DFT results

[HSE06 hybrid DFT] corundum (Al2O3), Zn–Zn complex (Zn_Al–Zn_Al), charge +1, spin 3/2, about C1 symmetry, nucleus: O with 2 Al at 1.87 to 1.95 Å and 2 Zn at 1.99 to 2.05 Å, with the most spin (remark: the ground state is unsure): smallest-magnitude principal value of the ¹⁷O hyperfine tensor = 15.4 MHz, ¹⁷O principal hyperfine coupling constant (middle by magnitude) = 18.7 MHz, largest-magnitude principal value of the ¹⁷O hyperfine tensor = -52.8 MHz, core-polarization contribution to the ¹⁷O isotropic hyperfine coupling constant = 20.8 MHz